When orthorhombic MnSiN$_{2}$ [Pna2$_{1}$, #33] (ferromagnetically ordered) is calculated with DFT (PBEsol), the maximum local spin moment is 3.857 Bohr magnetons. We ran DFT (PBE) on W3GeSi5 [Cm] (-1% biaxial strain in the (010) plane) and found that its calculated electronic band gap is 0.0 eV. When wurtzite SiGe [P63mc] is calculated with PET-OMat-S (machine-learned potential), the polycrystalline transverse sound velocity is 3.702 km s⁻¹ and the elastic Debye temperature θ$_{D}$ is 434.8 K. We ran DFT (PBEsol) on Si2CGe [Cm] (+2.4% biaxial strain in the (010) plane, other dimensions held) and found that its mean NN distance is 2.076 Å, its minimum first-shell coordination distance d$_{min}$ of C is 1.913 Å and its maximum distance from C to its first-shell neighbors is 2.159 Å.